- InP [F-43m], Be on In's site at the In core of the 30° Shockley partial, Burgers vector 1/6⟨112⟩, line along ⟨110⟩, glide plane (111), core structure: glide set, with its core atoms paired along the line, one defect per 16.7 Å of line: DFT (r2SCAN) distance from Be to its nearest atom (at the core, charge +1) 2.14 Å, Löwdin charge of Be (at the core, charge +1) 1.36 e, distance of its best site from the core's centre (charge +1) 0.9 Å, excess Voronoi volume of its best site in the clean core (charge +1) 5.0 %